Calculated properties

| Formula | Symmetry | System | Theory | Result |
|---|---|---|---|---|
| Be2 Te3 Zn1 | I4̄m2 | temperature: 300 | r²SCAN+rVV10 | phonon thermal conductivity κph in the direction where it is highest, from the Boltzmann equation with r2SCAN at 300 K 24.57 W/(m·K); direction-averaged phonon thermal conductivity of the isotopically pure crystal at 300 K from the Boltzmann transport equation with r2SCAN 24.03 W/(m·K); 4ph scattering rate Γ_4ph normalised by the total rate for heat-carrying modes at 300 K (BTE with r2SCAN force constants) 8.9 %; phonon MFP at 50% of cumulative κL at 300 K from the Boltzmann transport equation with r2SCAN 114.1 nm; a-axis lattice thermal conductivity at 300 K (r2SCAN, phonon BTE) 24.57 W/(m·K); b-axis κl at T = 300 K obtained by solving the BTE with the r²SCAN functional 24.57 W/(m·K) |
| CdSb2 | P41212 | - | r²SCAN+rVV10 | phonon thermal conductivity κph in the direction where it is highest, from the Boltzmann equation with r2SCAN at 300 K 2.72 W/(m·K) |
| Cs2 Hg1 Sn1 Te4 | Fddd | temperature: 300 | r²SCAN+rVV10 | phonon thermal conductivity κph in the direction where it is highest, from the Boltzmann equation with r2SCAN at 300 K 0.32 W/(m·K); direction-averaged phonon thermal conductivity of the isotopically pure crystal at 300 K from the Boltzmann transport equation with r2SCAN 0.26 W/(m·K); 4ph scattering rate Γ_4ph normalised by the total rate for heat-carrying modes at 300 K (BTE with r2SCAN force constants) 22.0 %; phonon MFP at 50% of cumulative κL at 300 K from the Boltzmann transport equation with r2SCAN 6.5 nm; a-axis lattice thermal conductivity at 300 K (r2SCAN, phonon BTE) 0.32 W/(m·K); b-axis κl at T = 300 K obtained by solving the BTE with the r²SCAN functional 0.20 W/(m·K) |
| Zn3(PO4)2 | P21/c | - | DFT (r2SCAN) | phonon thermal conductivity κph in the direction where it is highest, from the Boltzmann equation with r2SCAN at 300 K 2.60 W/(m·K) |
| Ca2 Ge4 Mg3 Pb2 S16 Tl2 | I4̄2d | - | DFT (r2SCAN) | phonon thermal conductivity κph in the direction where it is highest, from the Boltzmann equation with r2SCAN at 300 K 0.51 W/(m·K) |
| Ge1 Hg1 Te4 Zn1 | I4̄ | temperature: 300 | r²SCAN+rVV10 | phonon thermal conductivity κph in the direction where it is highest, from the Boltzmann equation with r2SCAN at 300 K 2.49 W/(m·K); direction-averaged phonon thermal conductivity of the isotopically pure crystal at 300 K from the Boltzmann transport equation with r2SCAN 2.02 W/(m·K); 4ph scattering rate Γ_4ph normalised by the total rate for heat-carrying modes at 300 K (BTE with r2SCAN force constants) 15.4 %; phonon MFP at 50% of cumulative κL at 300 K from the Boltzmann transport equation with r2SCAN 34.9 nm; a-axis lattice thermal conductivity at 300 K (r2SCAN, phonon BTE) 2.49 W/(m·K); b-axis κl at T = 300 K obtained by solving the BTE with the r²SCAN functional 2.49 W/(m·K) |
| Bi6 O12 Te1 | P1̄ | - | DFT (r2SCAN) | phonon thermal conductivity κph in the direction where it is highest, from the Boltzmann equation with r2SCAN at 300 K 1.47 W/(m·K) |
| S1 Se8 | C2 | temperature: 300 | r²SCAN+rVV10 | phonon thermal conductivity κph in the direction where it is highest, from the Boltzmann equation with r2SCAN at 300 K 3.20 W/(m·K); direction-averaged phonon thermal conductivity of the isotopically pure crystal at 300 K from the Boltzmann transport equation with r2SCAN 1.61 W/(m·K); 4ph scattering rate Γ_4ph normalised by the total rate for heat-carrying modes at 300 K (BTE with r2SCAN force constants) 9.0 %; phonon MFP at 50% of cumulative κL at 300 K from the Boltzmann transport equation with r2SCAN 12.5 nm; a-axis lattice thermal conductivity at 300 K (r2SCAN, phonon BTE) 0.87 W/(m·K); b-axis κl at T = 300 K obtained by solving the BTE with the r²SCAN functional 0.71 W/(m·K) |
| Be8BAsSe2S6 | P3m1 | temperature: 300 | DFT (r2SCAN) | phonon thermal conductivity κph in the direction where it is highest, from the Boltzmann equation with r2SCAN at 300 K 88.73 W/(m·K); direction-averaged phonon thermal conductivity of the isotopically pure crystal at 300 K from the Boltzmann transport equation with r2SCAN 86.06 W/(m·K); 4ph scattering rate Γ_4ph normalised by the total rate for heat-carrying modes at 300 K (BTE with r2SCAN force constants) 4.3 %; phonon MFP at 50% of cumulative κL at 300 K from the Boltzmann transport equation with r2SCAN 132.2 nm; a-axis lattice thermal conductivity at 300 K (r2SCAN, phonon BTE) 88.73 W/(m·K); b-axis κl at T = 300 K obtained by solving the BTE with the r²SCAN functional 88.73 W/(m·K) |
| CdGa2SiN4 | Pmn21 | temperature: 300 | r²SCAN+rVV10 | phonon thermal conductivity κph in the direction where it is highest, from the Boltzmann equation with r2SCAN at 300 K 43.50 W/(m·K); direction-averaged phonon thermal conductivity of the isotopically pure crystal at 300 K from the Boltzmann transport equation with r2SCAN 41.36 W/(m·K); 4ph scattering rate Γ_4ph normalised by the total rate for heat-carrying modes at 300 K (BTE with r2SCAN force constants) 3.5 %; phonon MFP at 50% of cumulative κL at 300 K from the Boltzmann transport equation with r2SCAN 598.2 nm; a-axis lattice thermal conductivity at 300 K (r2SCAN, phonon BTE) 40.71 W/(m·K); b-axis κl at T = 300 K obtained by solving the BTE with the r²SCAN functional 34.40 W/(m·K) |
| Ca1 Se2 Sr1 | R3̄m | temperature: 300, grain: 20 | r²SCAN+rVV10 | phonon thermal conductivity κph in the direction where it is highest, from the Boltzmann equation with r2SCAN at 300 K 9.98 W/(m·K); direction-averaged phonon thermal conductivity of the isotopically pure crystal at 300 K from the Boltzmann transport equation with r2SCAN 10.35 W/(m·K); 4ph scattering rate Γ_4ph normalised by the total rate for heat-carrying modes at 300 K (BTE with r2SCAN force constants) 13.0 %; phonon MFP at 50% of cumulative κL at 300 K from the Boltzmann transport equation with r2SCAN 28.8 nm; a-axis lattice thermal conductivity at 300 K (r2SCAN, phonon BTE) 9.59 W/(m·K); b-axis κl at T = 300 K obtained by solving the BTE with the r²SCAN functional 9.59 W/(m·K) |
| Cd1 Cu2 Ge1 S2 Te2 | C2 | - | DFT (r2SCAN) | phonon thermal conductivity κph in the direction where it is highest, from the Boltzmann equation with r2SCAN at 300 K 3.92 W/(m·K) |
| HfGeO₄ (hafnium germanate) | I4₁/amd | temperature: 300 | DFT (r2SCAN) | phonon thermal conductivity κph in the direction where it is highest, from the Boltzmann equation with r2SCAN at 300 K 14.33 W/(m·K); direction-averaged phonon thermal conductivity of the isotopically pure crystal at 300 K from the Boltzmann transport equation with r2SCAN 13.04 W/(m·K); 4ph scattering rate Γ_4ph normalised by the total rate for heat-carrying modes at 300 K (BTE with r2SCAN force constants) 4.2 %; phonon MFP at 50% of cumulative κL at 300 K from the Boltzmann transport equation with r2SCAN 49.7 nm; a-axis lattice thermal conductivity at 300 K (r2SCAN, phonon BTE) 12.25 W/(m·K); b-axis κl at T = 300 K obtained by solving the BTE with the r²SCAN functional 12.25 W/(m·K) |
| As1 Ge1 Sc1 Te4 | Pnma | temperature: 300 | DFT (r2SCAN) | phonon thermal conductivity κph in the direction where it is highest, from the Boltzmann equation with r2SCAN at 300 K 2.38 W/(m·K); direction-averaged phonon thermal conductivity of the isotopically pure crystal at 300 K from the Boltzmann transport equation with r2SCAN 1.41 W/(m·K); 4ph scattering rate Γ_4ph normalised by the total rate for heat-carrying modes at 300 K (BTE with r2SCAN force constants) 11.5 %; phonon MFP at 50% of cumulative κL at 300 K from the Boltzmann transport equation with r2SCAN 13.6 nm; a-axis lattice thermal conductivity at 300 K (r2SCAN, phonon BTE) 0.75 W/(m·K); b-axis κl at T = 300 K obtained by solving the BTE with the r²SCAN functional 2.38 W/(m·K) |
| In1 S1 Se1 Tl1 | R3m | temperature: 300 | r²SCAN+rVV10 | phonon thermal conductivity κph in the direction where it is highest, from the Boltzmann equation with r2SCAN at 300 K 1.16 W/(m·K); direction-averaged phonon thermal conductivity of the isotopically pure crystal at 300 K from the Boltzmann transport equation with r2SCAN 1.06 W/(m·K); 4ph scattering rate Γ_4ph normalised by the total rate for heat-carrying modes at 300 K (BTE with r2SCAN force constants) 18.1 %; phonon MFP at 50% of cumulative κL at 300 K from the Boltzmann transport equation with r2SCAN 4.4 nm; a-axis lattice thermal conductivity at 300 K (r2SCAN, phonon BTE) 1.16 W/(m·K); b-axis κl at T = 300 K obtained by solving the BTE with the r²SCAN functional 1.16 W/(m·K) |
| Ge1 K7 O8 P1 | P2₁ | temperature: 300 | DFT (r2SCAN) | phonon thermal conductivity κph in the direction where it is highest, from the Boltzmann equation with r2SCAN at 300 K 0.80 W/(m·K); direction-averaged phonon thermal conductivity of the isotopically pure crystal at 300 K from the Boltzmann transport equation with r2SCAN 0.76 W/(m·K); 4ph scattering rate Γ_4ph normalised by the total rate for heat-carrying modes at 300 K (BTE with r2SCAN force constants) 12.7 %; phonon MFP at 50% of cumulative κL at 300 K from the Boltzmann transport equation with r2SCAN 8.0 nm; a-axis lattice thermal conductivity at 300 K (r2SCAN, phonon BTE) 0.72 W/(m·K); b-axis κl at T = 300 K obtained by solving the BTE with the r²SCAN functional 0.75 W/(m·K) |
| BaAs2O6 | C2 | temperature: 300 | r²SCAN+rVV10 | phonon thermal conductivity κph in the direction where it is highest, from the Boltzmann equation with r2SCAN at 300 K 0.90 W/(m·K); direction-averaged phonon thermal conductivity of the isotopically pure crystal at 300 K from the Boltzmann transport equation with r2SCAN 0.80 W/(m·K); 4ph scattering rate Γ_4ph normalised by the total rate for heat-carrying modes at 300 K (BTE with r2SCAN force constants) 22.0 %; phonon MFP at 50% of cumulative κL at 300 K from the Boltzmann transport equation with r2SCAN 7.9 nm; a-axis lattice thermal conductivity at 300 K (r2SCAN, phonon BTE) 0.90 W/(m·K); b-axis κl at T = 300 K obtained by solving the BTE with the r²SCAN functional 0.74 W/(m·K) |
| Ba1 S4 Sn3 | Pm | - | r²SCAN+rVV10 | phonon thermal conductivity κph in the direction where it is highest, from the Boltzmann equation with r2SCAN at 300 K 1.57 W/(m·K) |
| CdIn2SnP4 | I-4 | temperature: 300 | DFT (r2SCAN) | phonon thermal conductivity κph in the direction where it is highest, from the Boltzmann equation with r2SCAN at 300 K 26.96 W/(m·K); direction-averaged phonon thermal conductivity of the isotopically pure crystal at 300 K from the Boltzmann transport equation with r2SCAN 27.46 W/(m·K); 4ph scattering rate Γ_4ph normalised by the total rate for heat-carrying modes at 300 K (BTE with r2SCAN force constants) 17.2 %; phonon MFP at 50% of cumulative κL at 300 K from the Boltzmann transport equation with r2SCAN 398.3 nm; a-axis lattice thermal conductivity at 300 K (r2SCAN, phonon BTE) 26.96 W/(m·K); b-axis κl at T = 300 K obtained by solving the BTE with the r²SCAN functional 26.96 W/(m·K) |
| Ba1 Ca1 Si1 | F4̄3m | temperature: 300 | r²SCAN+rVV10 | phonon thermal conductivity κph in the direction where it is highest, from the Boltzmann equation with r2SCAN at 300 K 3.78 W/(m·K); direction-averaged phonon thermal conductivity of the isotopically pure crystal at 300 K from the Boltzmann transport equation with r2SCAN 3.80 W/(m·K); relative weight of four-phonon processes in the scattering of heat-conducting phonons at 300 K from r2SCAN with van der Waals interactions 17 %; phonon MFP at 50% of cumulative κL at 300 K from the Boltzmann transport equation with r2SCAN 81.2 nm; a-axis lattice thermal conductivity at 300 K (r2SCAN, phonon BTE) 3.78 W/(m·K); b-axis κl at T = 300 K obtained by solving the BTE with the r²SCAN functional 3.78 W/(m·K) |
| GaAlN2 | R3m | temperature: 300 | DFT (r2SCAN) | phonon thermal conductivity κph in the direction where it is highest, from the Boltzmann equation with r2SCAN at 300 K 171.53 W/(m·K); direction-averaged phonon thermal conductivity of the isotopically pure crystal at 300 K from the Boltzmann transport equation with r2SCAN 165.36 W/(m·K); 4ph scattering rate Γ_4ph normalised by the total rate for heat-carrying modes at 300 K (BTE with r2SCAN force constants) 2.0 %; phonon MFP at 50% of cumulative κL at 300 K from the Boltzmann transport equation with r2SCAN 247.3 nm; a-axis lattice thermal conductivity at 300 K (r2SCAN, phonon BTE) 171.53 W/(m·K); b-axis κl at T = 300 K obtained by solving the BTE with the r²SCAN functional 171.53 W/(m·K) |
| As2 K2 Mg4 Si1 | I4/mmm | temperature: 300 | DFT (r2SCAN) | phonon thermal conductivity κph in the direction where it is highest, from the Boltzmann equation with r2SCAN at 300 K 6.05 W/(m·K); direction-averaged phonon thermal conductivity of the isotopically pure crystal at 300 K from the Boltzmann transport equation with r2SCAN 4.64 W/(m·K); 4ph scattering rate Γ_4ph normalised by the total rate for heat-carrying modes at 300 K (BTE with r2SCAN force constants) 9.6 %; phonon MFP at 50% of cumulative κL at 300 K from the Boltzmann transport equation with r2SCAN 27.6 nm; a-axis lattice thermal conductivity at 300 K (r2SCAN, phonon BTE) 6.05 W/(m·K); b-axis κl at T = 300 K obtained by solving the BTE with the r²SCAN functional 6.05 W/(m·K) |
| Cd1 Mg2 O8 V2 | P2₁/c | temperature: 300 | DFT (r2SCAN) | phonon thermal conductivity κph in the direction where it is highest, from the Boltzmann equation with r2SCAN at 300 K 1.54 W/(m·K); direction-averaged phonon thermal conductivity of the isotopically pure crystal at 300 K from the Boltzmann transport equation with r2SCAN 1.29 W/(m·K); 4ph scattering rate Γ_4ph normalised by the total rate for heat-carrying modes at 300 K (BTE with r2SCAN force constants) 24.2 %; phonon MFP at 50% of cumulative κL at 300 K from the Boltzmann transport equation with r2SCAN 1.0 nm; a-axis lattice thermal conductivity at 300 K (r2SCAN, phonon BTE) 1.18 W/(m·K); b-axis κl at T = 300 K obtained by solving the BTE with the r²SCAN functional 1.17 W/(m·K) |
| As2 Ga3 Na1 Se2 Zn1 | P3m1 | temperature: 300 | DFT (r2SCAN) | phonon thermal conductivity κph in the direction where it is highest, from the Boltzmann equation with r2SCAN at 300 K 5.33 W/(m·K); direction-averaged phonon thermal conductivity of the isotopically pure crystal at 300 K from the Boltzmann transport equation with r2SCAN 4.09 W/(m·K); 4ph scattering rate Γ_4ph normalised by the total rate for heat-carrying modes at 300 K (BTE with r2SCAN force constants) 10.9 %; phonon MFP at 50% of cumulative κL at 300 K from the Boltzmann transport equation with r2SCAN 20.1 nm; a-axis lattice thermal conductivity at 300 K (r2SCAN, phonon BTE) 5.33 W/(m·K); b-axis κl at T = 300 K obtained by solving the BTE with the r²SCAN functional 5.33 W/(m·K) |